First-principles data

Au2ZnSb (C2/m) by DFT-r2SCAN -> plasma frequency 7.50 eV, rms Fermi velocity 11.0 ×10⁵ m/s, resistivity times mean free path 10.2 ×10⁻¹⁶ Ω m², lowest plasma frequency 6.64 eV, highest plasma frequency 7.96 eV, resistivity times mean free path along best axis 9.07 ×10⁻¹⁶ Ω m²
InZn (P63/mmc) by DFT-r2SCAN -> plasma frequency 8.30 eV, rms Fermi velocity 13.6 ×10⁵ m/s, resistivity times mean free path 10.0 ×10⁻¹⁶ Ω m², lowest plasma frequency 7.80 eV, highest plasma frequency 8.54 eV, resistivity times mean free path along best axis 9.49 ×10⁻¹⁶ Ω m²
Ga4Pt6La (P-6m2) by DFT-r2SCAN -> plasma frequency 3.85 eV, rms Fermi velocity 4.54 ×10⁵ m/s, resistivity times mean free path 16.5 ×10⁻¹⁶ Ω m², lowest plasma frequency 3.74 eV, highest plasma frequency 4.05 eV, resistivity times mean free path along best axis 14.0 ×10⁻¹⁶ Ω m²
Al2FeNb (P4/mmm) by DFT-r2SCAN -> plasma frequency 3.86 eV, rms Fermi velocity 4.06 ×10⁵ m/s, resistivity times mean free path 15.6 ×10⁻¹⁶ Ω m², lowest plasma frequency 2.91 eV, highest plasma frequency 4.26 eV, resistivity times mean free path along best axis 13.2 ×10⁻¹⁶ Ω m²
RhNi6Fe5 (Cmmm) by DFT-r2SCAN -> plasma frequency 5.85 eV, rms Fermi velocity 5.15 ×10⁵ m/s, resistivity times mean free path 9.27 ×10⁻¹⁶ Ω m², lowest plasma frequency 5.73 eV, highest plasma frequency 5.91 eV, resistivity times mean free path along best axis 8.47 ×10⁻¹⁶ Ω m²
NiTe2 (Pa-3) by DFT-r2SCAN -> plasma frequency 1.36 eV, rms Fermi velocity 3.34 ×10⁵ m/s, resistivity times mean free path 97.7 ×10⁻¹⁶ Ω m²
SnGaPd14 (P4/mmm) by DFT-r2SCAN -> plasma frequency 4.63 eV, rms Fermi velocity 3.56 ×10⁵ m/s, resistivity times mean free path 9.65 ×10⁻¹⁶ Ω m², lowest plasma frequency 4.38 eV, highest plasma frequency 4.75 eV, resistivity times mean free path along best axis 9.43 ×10⁻¹⁶ Ω m²
CoSeI (Pmmn) by r2SCAN+rVV10 -> plasma frequency 2.01 eV, rms Fermi velocity 3.67 ×10⁵ m/s, resistivity times mean free path 50.2 ×10⁻¹⁶ Ω m², lowest plasma frequency 0.75 eV, highest plasma frequency 3.19 eV, resistivity times mean free path along best axis 22.0 ×10⁻¹⁶ Ω m²
Ag2Ba3P4 (C2/m) by r2SCAN+rVV10 -> plasma frequency 2.63 eV, rms Fermi velocity 4.26 ×10⁵ m/s, resistivity times mean free path 35.1 ×10⁻¹⁶ Ω m², lowest plasma frequency 1.29 eV, highest plasma frequency 3.39 eV, resistivity times mean free path along best axis 26.3 ×10⁻¹⁶ Ω m²
Pt5VMg4 (P4/mmm) by DFT-r2SCAN -> plasma frequency 4.05 eV, rms Fermi velocity 5.34 ×10⁵ m/s, resistivity times mean free path 17.8 ×10⁻¹⁶ Ω m², lowest plasma frequency 3.04 eV, highest plasma frequency 4.47 eV, resistivity times mean free path along best axis 15.0 ×10⁻¹⁶ Ω m²
AlNiCoMn (F-43m) by DFT-r2SCAN -> plasma frequency 5.53 eV, rms Fermi velocity 8.38 ×10⁵ m/s, resistivity times mean free path 13.5 ×10⁻¹⁶ Ω m², spin polarisation of current 100 %
SnZn2Ba2 (Cmmm) by DFT-r2SCAN -> plasma frequency 3.66 eV, rms Fermi velocity 5.67 ×10⁵ m/s, resistivity times mean free path 22.2 ×10⁻¹⁶ Ω m², lowest plasma frequency 2.60 eV, highest plasma frequency 4.84 eV, resistivity times mean free path along best axis 13.1 ×10⁻¹⁶ Ω m²
AuPt4Pu (F-43m) by DFT-r2SCAN -> plasma frequency 3.65 eV, rms Fermi velocity 3.41 ×10⁵ m/s, resistivity times mean free path 17.1 ×10⁻¹⁶ Ω m², spin polarisation of current -52 %
Y3La5 (P4/mmm) by DFT-r2SCAN -> plasma frequency 3.02 eV, rms Fermi velocity 3.56 ×10⁵ m/s, resistivity times mean free path 20.7 ×10⁻¹⁶ Ω m², lowest plasma frequency 1.38 eV, highest plasma frequency 3.57 eV, resistivity times mean free path along best axis 14.8 ×10⁻¹⁶ Ω m²
ordered Zr0.5Ti0.5CuGe2 (P4mm) by DFT-r2SCAN -> plasma frequency 4.09 eV, rms Fermi velocity 4.72 ×10⁵ m/s, resistivity times mean free path 14.9 ×10⁻¹⁶ Ω m², lowest plasma frequency 3.35 eV, highest plasma frequency 4.42 eV, resistivity times mean free path along best axis 13.1 ×10⁻¹⁶ Ω m²
ZnY2As (Amm2) by DFT-r2SCAN -> plasma frequency 2.63 eV, rms Fermi velocity 3.71 ×10⁵ m/s, resistivity times mean free path 27.8 ×10⁻¹⁶ Ω m², lowest plasma frequency 1.57 eV, highest plasma frequency 3.80 eV, resistivity times mean free path along best axis 13.6 ×10⁻¹⁶ Ω m²